compound; space group; system; functional; remark; result
TaAu2Cu intermetallic; P4/mmm; -; hybrid DFT (HSE06); doubtful: it includes the strain energy of another functional's geometry; formation energy -0.05 eV per atom
Mo3IrPt2 intermetallic; P2/m; (100) slab, slab thickness = 14.6 Å; r2SCAN+D3(BJ); -; surface energy 3.10 J/m²
ScHfZn2; P4/mmm; (110) surface, 4.6 Å film; DFT (r2SCAN); -; density of states within about 0.2 eV of the Fermi level 1.254 states/eV per atom
YTlSSe; P63mc; (11-20) surface, 6.0 Å film; TM; -; electron affinity 2.57 eV